DFT results

hexagonal potassium gold arsenide K5AuAs2 (space group P6_3/mmc), conduction-band electrons by r²SCAN + spin-orbit coupling (remark: The undoped crystal's own electrons and holes change the coefficient by 10 μV/K or more up to 10¹⁸ per cm³ at 900 K, and the second set's often at heavier doping and lower temperature too. Those values hang on the gap, and on giving electrons and holes the same relaxation time. r2SCAN usually makes a gap too narrow. HSE06 gives these bands a gap of 1.00 eV) → maximum S²σ/τ at 900 K for abs(S) ≥ 100 μV/K 12 ×10¹⁰ W/(m K² s)
Ti3Pt4Sb4 (space group I-42m), electrons by HSE06 + spin-orbit coupling → maximum S²σ/τ at 300 K for abs(S) ≥ 100 μV/K 10 ×10¹⁰ W/(m K² s)
barite-type RbClO4, hole transport by HSE06 + spin-orbit coupling (remark: The holes are so heavy that they may hop rather than move in bands, which the calculation assumes) → peak τ-scaled power factor σS²/τ at 600 K 6.7 ×10¹⁰ W/(m K² s), peak τ-scaled power factor σS²/τ at 900 K 5.9 ×10¹⁰ W/(m K² s)
monoclinic K2Cu2GeS4 (space group P2/c), hole transport by r²SCAN + spin-orbit coupling → peak τ-scaled power factor σS²/τ at 300 K 18 ×10¹⁰ W/(m K² s), peak τ-scaled power factor σS²/τ at 600 K 20 ×10¹⁰ W/(m K² s), peak τ-scaled power factor σS²/τ at 900 K 19 ×10¹⁰ W/(m K² s)
α-Y2TiO5, hole transport by r²SCAN + spin-orbit coupling → peak τ-scaled power factor σS²/τ at 900 K 25 ×10¹⁰ W/(m K² s)
trigonal magnesium vanadium oxide Mg4V2O9 (space group P-3c1), conduction-band electrons by r²SCAN + spin-orbit coupling (remark: The electrons are so heavy that they may hop rather than move in bands, which the calculation assumes) → peak τ-scaled power factor σS²/τ at 300 K 17 ×10¹⁰ W/(m K² s), peak τ-scaled power factor σS²/τ at 600 K 20 ×10¹⁰ W/(m K² s), peak τ-scaled power factor σS²/τ at 900 K 19 ×10¹⁰ W/(m K² s)
trigonal ordered Mg0.2Zn0.8Se (space group P3m1), hole transport by HSE06 + spin-orbit coupling → maximum S²σ/τ at 600 K for abs(S) ≥ 100 μV/K 9.6 ×10¹⁰ W/(m K² s)
trigonal BaGe4O9 (space group P321), hole transport by r²SCAN + spin-orbit coupling → peak τ-scaled power factor σS²/τ at 900 K 17 ×10¹⁰ W/(m K² s)
hexagonal W3Te2Se4 (space group P-6m2), hole transport by r²SCAN + spin-orbit coupling (remark: The undoped crystal's own electrons and holes change the coefficient by 10 μV/K or more up to 10¹⁸ per cm³ at 600 K and up to 10¹⁹ at 900 K, and the second set's often at heavier doping and lower temperature too. Those values, of which some even have their sign reversed, hang on the gap, and on giving electrons and holes the same relaxation time. r2SCAN usually makes a gap too narrow. HSE06 gives these bands a gap of 0.77 eV) → maximum S²σ/τ at 300 K for abs(S) ≥ 100 μV/K 2.4 ×10¹⁰ W/(m K² s), maximum S²σ/τ at 600 K for abs(S) ≥ 100 μV/K 4.9 ×10¹⁰ W/(m K² s)
GeSb2Se4 (space group R-3m), electrons by HSE06 + spin-orbit coupling → maximum S²σ/τ at 600 K for abs(S) ≥ 100 μV/K 34 ×10¹⁰ W/(m K² s)
triclinic C6H5NO7PbS (space group P-1), hole transport by r²SCAN + spin-orbit coupling → peak τ-scaled power factor σS²/τ at 900 K 14 ×10¹⁰ W/(m K² s)
orthorhombic SrIn2Se2S2 (space group Cccm), conduction-band electrons by HSE06 + spin-orbit coupling → maximum S²σ/τ at 300 K for abs(S) ≥ 100 μV/K 6.6 ×10¹⁰ W/(m K² s)